a-InGaZnO4 (low density, 4.75 g/cc), Ga atom (bonded to 4 O at 1.81 to 1.88 Å), defect-free, melt-quenched sample 8 by HSE06 on r2SCAN geometries (remark: such values missed their lab check; a learned potential made the glass) → quadrupole coupling C_Q of ⁷¹Ga 19.8 MHz